First-principles data

Crystal, System, Theory, Remark, Result
"Si(111), with one H on each top Si atom", "etch step (*Si)2Si(OH)2 + H2O(g) → (*Si)Si(OH)3 + *SiH (H2O breaking the Si-Si back bond; once the site has reacted with 1 H2O), 1.15 nm² cell", transition-state theory on rev-vdW-DF2//r2SCAN+rVV10, r2SCAN+rVV10 missed its lab check on barriers, "log10 of the rate of crossing the barrier in s⁻¹ (from the gas at 1 Torr, per free site, 25 °C) -13.7; log10 of the rate of crossing the barrier in s⁻¹ (from the gas at 1 Torr, per free site, 250 °C) -7.3; log10 of the rate of crossing the barrier in s⁻¹ (from the gas at 1 Torr, per free site, 600 °C) -3.8; log10 of the rate constant of crossing the barrier in s⁻¹ (from the adsorbed state, 25 °C) -10.2; log10 of the rate constant of crossing the barrier in s⁻¹ (from the adsorbed state, 250 °C) -1.0; log10 of the rate constant of crossing the barrier in s⁻¹ (from the adsorbed state, 600 °C) 3.8"
"α-cristobalite SiO2(101), θ(F) = 4.9 nm⁻²", "ligand transfer F* + Zn(CH3)2 → CH3* + ZnF(CH3), which hands CH3 to a top Si atom (originally bonded to 3 O and 1 F), simulation cell with a 1.63 nm² cross-section parallel to the surface", transition-state theory on ωB97M-V//r2SCAN+rVV10 with a CCSD(T) cluster correction, r2SCAN+rVV10 missed its lab check on barriers, "log10 of the rate of crossing the barrier in s⁻¹ (from the gas at 1 Torr, per free site, 150 °C) -10.7; log10 of the rate of crossing the barrier in s⁻¹ (from the gas at 1 Torr, per free site, 250 °C) -8.5; log10 of the rate of crossing the barrier in s⁻¹ (from the gas at 1 Torr, per free site, 350 °C) -6.9; log10 of the rate constant of crossing the barrier in s⁻¹ (from the adsorbed state, 150 °C) -3.6; log10 of the rate constant of crossing the barrier in s⁻¹ (from the adsorbed state, 250 °C) -0.7; log10 of the rate constant of crossing the barrier in s⁻¹ (from the adsorbed state, 350 °C) 1.3"